Simulation summary

* SrGa2S4 [I422]: PET-OMat-S (machine-learned potential) bulk modulus 35 GPa
* In4PN2Sb [P-4m2]: DFT (PBEsol) bulk modulus 78 GPa
* copper zinc bromide Cu2ZnBr4 [I-42m]: GFN1-xTB (tight binding) bulk modulus 19 GPa
* lead palladium platinum oxide PbPdPt2O6 [Cmmm]: GAM bulk modulus 146 GPa
* ordered In0.8Ga0.2As [I-4]: DFT (PBEsol) bulk modulus 58 GPa
* intermetallic Cu2Rh3Al5 [P4/mmm]: DFT (PBEsol) bulk modulus 176 GPa
* zirconium molybdenum sulfide ZrMo2S8 [C2/m]: rVV10 bulk modulus 32 GPa
* In2PdNi [P4/mmm]: vdW-DF2 bulk modulus 73 GPa
* AgSbS2 [Pnma]: rVV10 bulk modulus 37 GPa
* K6B2Sb2AsP [P1]: SevenNet-l3i5 (machine-learned potential) bulk modulus 13 GPa
* Ag4SiGeSe5S [Cm]: SevenNet-l3i5 (machine-learned potential) bulk modulus 43 GPa
* IrCuAl2 [P4/mmm]: DFT-LDA bulk modulus 192 GPa
* LiGaSTe [Cc]: HSE06 hybrid DFT bulk modulus 37 GPa
* BiSb3Se2Te4 [Pm]: rVV10 bulk modulus 35 GPa
* nickel indium antimonide Ni9In2Sb [P-3m1]: DFT (PBEsol) bulk modulus 185 GPa
* potassium ruthenium fluoride KRuF6 [R-3]: HISS bulk modulus 7 GPa